formula & space group & case & method & result \\
\hline
Sr$_{2}$Ir$_{3}$O$_{9}$ & I23 & - & r²SCAN & mean Bader charge (Sr) 1.68 e; mean Bader charge (Ir) 1.91 e; mean Bader charge (O) -1.01 e \\
CrSn$_{4}$Se$_{8}$ & R-3m & 119Sn Mössbauer spectrum & r2SCAN+rVV10 & mean isomer shift against CaSnO3 or SnO2 2.22 mm/s \\